[RPBE ΔSCF on r²SCAN+rVV10 geometries] Ru(0001) (clean surface), O atom (bonded to N, and to Ru of the surface) of intact adsorbed Co(CO)3(NO), coverage 0.99 × 10¹⁴ cm⁻² (remark: not checked against measurements; partly dissociated, with a bond stretched by over 18%): core-level O 1s binding-energy shift (relative to O bonded to N in gaseous Co(CO)3(NO), after adding the adsorbate-free surface's work function) = -4.61 eV
[PBEsol ΔSCF on r²SCAN+rVV10 geometries] pristine β-Ga2O3(010), C atom (in C4H12NSi; bonded to 3 H and N; 2.5 Å above the adsorbate-free surface's top heavy atom) of reacted SiMe2(NMe2)2 (split into C4H12NSi (on Ga and O) and C2H6N (on Ga)), coverage 0.73 × 10¹⁴ cm⁻² (remark: its lab check passed, but had no case like this; the surface is metastable, as it has a lower form; other products may be lower): core-level C 1s binding energy (from the vacuum level of the adsorbate-free surface, calibrated to one measured line) = 292.00 eV
[rev-vdW-DF2] SiH3 adsorbed on Si-terminated CoSi2(111) with 4.0 Cp groups per nm² adsorbed beforehand, surface cell area 1.49 nm² (remark: the layer rearranges into a higher form than its reference, and a lower one may exist; the layer has a lower arrangement that the search missed): shortest bond from adsorbate Si to surface Co = 2.31 Å, shortest bond from adsorbate Si to surface Si = 2.88 Å, longest Si-H bond length within the adsorbate = 1.52 Å
[DD-r²SCAN] monoclinic InGaZnO4 (space group #10), (Va(Ga) + Al(Ga)) complex, cation-ordered structure, total magnetic moment 1 μB for q = -2 and 0 μB for q = -3, metastable configuration at q = -3 (remark: such values missed their lab check): relaxation energy (charge -2, from the geometry of charge -3) = 1.19 eV, Huang Rhys factor (charge -2, from the geometry of charge -3) = 46, effective phonon energy (charge -2, along the -2/-3 configuration coordinate) = 22 meV, relaxation energy (charge -3, from the geometry of charge -2) = 1.46 eV, Huang Rhys factor (charge -3, from the geometry of charge -2) = 56, effective phonon energy (charge -3, along the -2/-3 configuration coordinate) = 23 meV
[r²SCAN+rVV10] rearranged fluorinated h-La2O3(0001) (with F) plus 1.7 nm⁻² of adsorbed HF, 1.20 nm² surface cell (remark: a rebuilt layer, which a real surface needn't reach; from a provisional projection): mean H-O ICOHP (added H bonded to 1 O) = -9.38 eV, mean H-O bond order ICOBI (added H bonded to 1 O) = 0.81
[PBEsol on r²SCAN geometries] Re (space group P63/mmc), dissolved Fe (remark: the same calculation in r2SCAN missed its lab check on differences between solutes): equilibrium activation energy of diffusion by vacancies, from its most stable site = 5.20 eV
[r²SCAN+rVV10] α-cristobalite SiO2(101) surface with 4.9 single silanol groups per nm², surface O atom (bonded to H and Si, and to Mn of the adsorbate; donating an H bond to O; 0.1 Å above the adsorbate-free surface's top heavy atom) beside the adsorbed product of the step O-Mn(EtCp)* + HCOOH → O-Mn(O2CH)* + EtCpH (earlier: Mn(EtCp)2 binds at O-H and loses EtCp as EtCpH), coverage 0.61 × 10¹⁴ cm⁻² (remark: the product may have lower forms): bond length O-H = 1.04 Å, bond length O-Si = 1.62 Å, bond length O-Mn (to the adsorbate) = 2.28 Å, hydrogen-bond length from H to its acceptor (donated to O) = 1.47 Å
[DFT-HSE06] bixbyite In2O3, Mg(In) center, In site surrounded by 6 O atoms averaging 2.19 Å away, m_tot(q = 0) = 1 μB, m_tot(q = -1) = 0 μB, q = -1 not in its ground-state configuration (remark: the same atoms are lower as another defect; from an extrapolated curve; such values missed their lab check): relaxation energy (charge 0, from the geometry of charge -1) = 0.82 eV, Huang Rhys factor (charge 0, from the geometry of charge -1) = 23
[r²SCAN+rVV10] hydroxylated (-111)-oriented monoclinic HfO2 surface with 2.3 × 10¹⁴ terminal and 2.3 × 10¹⁴ bridging OH per cm², band of the bend of CH bonded to two C and Ru (mixed with the C-C stretch of CH bonded to two C and Ru; the highest in wavenumber of 4 such; one mode per cell) at the reacting site after the step O-H* + Ru(EtCp)(dmpd) → O-Ru(EtCp)* + Hdmpd (dmpd = 2,4-dimethylpentadienyl), cell area 1.3 nm² (remark: such values missed their lab check in r2SCAN+rVV10; the product may have lower forms): harmonic wavenumber = 1478 cm-1
[LAK on r²SCAN geometries] a-GaZnO (Ga:Zn = 5:1), O atom (bonded to 2 Ga and 1 Zn; 3.23 Å from the defect) at interstitial H (charge -1; as H on metal; nearest metals Ga at 1.5 Å, Ga at 2.7 Å, Ga at 2.8 Å, Ga at 3.2 Å and Zn at 3.4 Å) (remark: such values missed their lab check; a learned potential made the glass; usually not the lowest form at this charge): quadrupole coupling C_Q of ¹⁷O = 5.44 MHz
[r²SCAN ΔSCF] cubic diamond (C), (S(C) + N(C)) complex, charge +1, atom: S with 3 C at 1.67 to 1.68 Å and 1 N at 2.15 Å, part of the defect (remark: such values missed their lab check, which had only other elements; one k-point can split like atoms by about 0.3 eV): core-level S 2p binding-energy shift (relative to S on C's site at charge +2) = -3.70 eV, initial-state part of the S 2p shift (relative to S on C's site at charge +2) = -4.01 eV, final-state (screening) part of the S 2p shift (relative to S on C's site at charge +2) = 0.31 eV
[transition-state theory with Eckart tunneling on ωB97M-V//ωB97X-D3(BJ)] gas-phase abstraction Rh(EtCp)(chd) + CH3 → Rh(cyclo[C(CHCH3)CHCHCHCH])(chd) + CH4, chd: 1,3-cyclohexadiene (remark: not checked against measurements): log10 of the reaction probability per collision (100 °C, high-pressure limit) = -8.7, log10 of the reaction probability per collision (200 °C, high-pressure limit) = -7.8, log10 of the reaction probability per collision (300 °C, high-pressure limit) = -7.2, log10 of the reaction probability per collision (400 °C, high-pressure limit) = -6.7